Calculations on the aqueous cleavage of the Sn-O bond of Sn(CH3)2(OH)-OSn(OH)2CH3 (a cluster model of a tin-oxo resist) by HF with H3O⁺ (3 further explicit waters, etchant at 1 mol/L, its parts already together, a path on which the metal first binds the new group) with ωB97M-V/C-PCM//B3LYP-D4 (remark: this method missed its lab check; a lower path may exist; the metal has fewer neighbors than in many solids, so may react far more easily than its film; the metal may hold too few waters; ωB97M-V's barriers on metals are below measured ones; forms with a further bridge, which can be much lower, were left out) yield a Gibbs energy of activation at 25 °C taken as the largest increase from the reactants or any preceding minimum of 25.9 kJ/mol and a decadic logarithm of the Eyring–Polanyi rate per bond in s⁻¹ at 25 °C with the pre-formed etchant complex at 1 mol dm⁻³ of 8.3.
Calculations on the aqueous cleavage of the Si-Si bond of SiF3-SiH2PH2 (a cluster model of phosphorus-doped silicon) by F⁻ (3 further explicit waters, etchant at 1 mol/L, an alternative to the lowest path found, associative path) with r²SCAN-D4/SMD//B3LYP-D4 (remark: this method missed its lab check; rough, as a constrained structure stands in for a saddle) yield a Gibbs energy of activation at 25 °C taken as the largest increase from the reactants or any preceding minimum of 67.0 kJ/mol.
With ωB97M-V/C-PCM//B3LYP-D4, we obtain for the aqueous cleavage of the Si-O bond of Si(OH)2-O in the ring Si(OH)2O(SiH2O)2 (a cluster model of strained SiO2) by HO2⁻ (keeping its O-O bond) (3 further explicit waters, etchant at 1 mol/L, associative path) (remark: this method missed its lab check) a Gibbs energy of activation at 25 °C taken as the largest increase from the reactants or any preceding minimum of 49.9 kJ/mol and a log₁₀(k_TST/s⁻¹) per bond (25 °C, [etchant] = 1 M) of 4.0.
With r²SCAN-D4/SMD//B3LYP-D4, we obtain for the aqueous cleavage of the Ge-O bond of GeH(SiH3)2-OH (a cluster model of SiGe) by HF with H3O⁺ (3 further explicit waters, etchant at 1 mol/L, its parts already together, associative path) (remark: this method missed its lab check; rough, as its top isn't a saddle) a Gibbs energy of activation at 25 °C taken as the largest increase from the reactants or any preceding minimum of 19.4 kJ/mol and a decadic logarithm of the Eyring–Polanyi rate per bond in s⁻¹ at 25 °C with the pre-formed etchant complex at 1 mol dm⁻³ of 9.4.
With r²SCAN-D4/SMD//B3LYP-D4, we obtain for the Ga-O bond-breaking step in the aqueous HCl etching of In, Ga, Zn or Sn oxide (e.g. IGZO or ITO, modeled by the Ga(OH)2(H2O)-OZn(OH)(H2O)2 cluster) (3 further explicit waters, etchant at 1 mol/L, its parts already together, a path on which the metal first binds the new group) (remark: this method missed its lab check; the metal has fewer neighbors than in many solids, so may react far more easily than its film; the metal may hold too few waters; ωB97M-V's barriers on metals are below measured ones; forms with a further bridge, which can be much lower, were left out) a Gibbs energy of activation at 25 °C taken as the largest increase from the reactants or any preceding minimum of 47.6 kJ/mol and a decadic logarithm of the Eyring–Polanyi rate per bond in s⁻¹ at 25 °C with the pre-formed etchant complex at 1 mol dm⁻³ of 4.4.
Calculations on the Ge–Si bond oxidation reaction between GeH3-SiH3 (cluster representation of SiGe) and the aqueous H2O2/HF system (3 further explicit waters, etchant at 1 mol/L, its parts already together, multistep oxidation) with r²SCAN-D4/SMD//B3LYP-D4 (remark: this method missed its lab check; ωB97M-V's barriers for Ge and SiGe are far above those from measured etch rates) yield a Gibbs energy of activation at 25 °C taken as the largest increase from the reactants or any preceding minimum of 94.8 kJ/mol and a decadic logarithm of the Eyring–Polanyi rate per bond in s⁻¹ at 25 °C with the pre-formed etchant complex at 1 mol dm⁻³ of -3.8.
Calculations on the wet-etch step in which HF in water breaks the Ga-N bond of the GaN cluster model GaCl2(H2O)-NH2 (3 further explicit waters, etchant at 1 mol/L, a path on which the metal first binds the new group) with r²SCAN-D4/SMD//B3LYP-D4 (remark: this method missed its lab check; the metal has fewer neighbors than in many solids, so may react far more easily than its film; the metal may hold too few waters; ωB97M-V's barriers on metals are below measured ones) yield a Gibbs energy of activation at 25 °C taken as the largest increase from the reactants or any preceding minimum of 38.4 kJ/mol and a log₁₀(k_TST/s⁻¹) per bond (25 °C, [etchant] = 1 M) of 6.1.
With r²SCAN-D4/SMD//B3LYP-D4, we obtain for peroxyacetic acid/HF oxidation of the Si-Si bond in the silicon cluster model SiH(OH)2-SiH3, in water (3 further explicit waters, etchant at 1 mol/L, its parts already together, an alternative to the lowest path found, multistep oxidation) (remark: this method missed its lab check) a Gibbs energy of activation at 25 °C taken as the largest increase from the reactants or any preceding minimum of 51.7 kJ/mol.
With ωB97M-V/C-PCM//B3LYP-D4, we obtain for the aqueous cleavage of the Si-C bond of Si(OH)2-CH2 in the ring Si(OH)2CH2(SiH2CH2)2 (a cluster model of SiC or SiCO) by HF2⁻ (3 further explicit waters, etchant at 1 mol/L, associative path) (remark: this method missed its lab check) a Gibbs energy of activation at 25 °C taken as the largest increase from the reactants or any preceding minimum of 150.4 kJ/mol and a log₁₀(k_TST/s⁻¹) per bond (25 °C, [etchant] = 1 M) of -13.6.
Calculations on H2SO5 oxidation of the Si–H bond of the Si model cluster Si(SiH3)(OH)2–H in water (3 further explicit waters, etchant at 1 mol/L, its parts already together, multistep oxidation) with ωB97M-V/C-PCM//B3LYP-D4 (remark: this method missed its lab check) yield a Gibbs energy of activation at 25 °C taken as the largest increase from the reactants or any preceding minimum of 97.6 kJ/mol and a decadic logarithm of the Eyring–Polanyi rate per bond in s⁻¹ at 25 °C with the pre-formed etchant complex at 1 mol dm⁻³ of -4.3.
With ωB97M-V/C-PCM//B3LYP-D4, we obtain for the [Al(OH)3-OSi(OH)3]⁻ + HF2⁻ reaction (Al–O bond cleavage, aqueous, cluster model of Al silicate) (3 further explicit waters, etchant at 1 mol/L, an alternative to the lowest path found, a path on which the metal first binds the new group) (remark: this method missed its lab check; continuum solvation is poor at so high a charge; the metal has fewer neighbors than in many solids, so may react far more easily than its film; the metal may hold too few waters; ωB97M-V's barriers on metals are below measured ones; forms with a further bridge, which can be much lower, were left out) a Gibbs energy of activation at 25 °C taken as the largest increase from the reactants or any preceding minimum of 42.2 kJ/mol.
Calculations on the aqueous cleavage of the Si-O bond of SiF-O at a corner of the cube Si8O12, whose other corners bear H (a cluster model of SiO2) by F⁻ (3 further explicit waters, etchant at 1 mol/L, associative path) with ωB97M-V/SMD//B3LYP-D4 (remark: this method missed its lab check) yield a Gibbs energy of activation at 25 °C taken as the largest increase from the reactants or any preceding minimum of 66.0 kJ/mol, a log₁₀(k_TST/s⁻¹) per bond (25 °C, [etchant] = 1 M) of 1.2 and a log_10 of the per-bond second-order Eyring rate constant (M⁻¹ s⁻¹) at 25 °C in the dilute limit of 1.2.
With r²SCAN-D4/SMD//B3LYP-D4, we obtain for the aqueous PAA + HF oxidation of the Si–Ge bond of Si(OH)3–GeH3, a SiGe cluster model (3 further explicit waters, etchant at 1 mol/L, its parts already together, multistep oxidation) (remark: this method missed its lab check; ωB97M-V's barriers for Ge and SiGe are far above those from measured etch rates) a Gibbs energy of activation at 25 °C taken as the largest increase from the reactants or any preceding minimum of 60.4 kJ/mol and a decadic logarithm of the Eyring–Polanyi rate per bond in s⁻¹ at 25 °C with the pre-formed etchant complex at 1 mol dm⁻³ of 2.2.
Calculations on the aqueous cleavage of the Si-Cl bond of Si(SiH3)3-Cl (a cluster model of silicon after a halogen's etch) by H3PO4 (3 further explicit waters, etchant at 1 mol/L, associative path) with ωB97M-V/C-PCM//B3LYP-D4 (remark: this method missed its lab check; rough, as its top isn't a saddle) yield a Gibbs energy of activation at 25 °C taken as the largest increase from the reactants or any preceding minimum of 52.2 kJ/mol and a log₁₀(k_TST/s⁻¹) per bond (25 °C, [etchant] = 1 M) of 3.7.
Calculations on the aqueous oxidation of the Si-Si bond of Si(OH)3-SiH2PH2 (a cluster model of phosphorus-doped silicon) by H2O2 (3 further explicit waters, etchant at 1 mol/L, an alternative to the lowest path found, multistep oxidation) with ωB97M-V/SMD//B3LYP-D4 (remark: this method missed its lab check) yield a Gibbs energy of activation at 25 °C taken as the largest increase from the reactants or any preceding minimum of 108.3 kJ/mol.
With ωB97M-V/SMD//B3LYP-D4, we obtain for the aqueous cleavage of the Si-O bond of Si(CH2Cl)(CH3)2-OSiH3 (a cluster model of a silylated oxide or low-k film) by water (helped by H3PO4) (3 further explicit waters, etchant at 1 mol/L, direct path with no adduct) (remark: this method missed its lab check) a Gibbs energy of activation at 25 °C taken as the largest increase from the reactants or any preceding minimum of 103.6 kJ/mol, a log₁₀(k_TST/s⁻¹) per bond (25 °C, [etchant] = 1 M) of -5.4 and a log_10 of the per-bond second-order Eyring rate constant (M⁻¹ s⁻¹) at 25 °C in the dilute limit of -5.4.